DFT results

Compound & Space group & Method & Result \\
\hline
RaBa2SrCe4As8 & C2/m, monoclinic & r2SCAN meta-GGA & net moment 0.00 μB per atom \\
K3BaMg8Ga3F24 & Pm-3m, cubic & r2SCAN meta-GGA & volume 12.9 Å³ per atom \\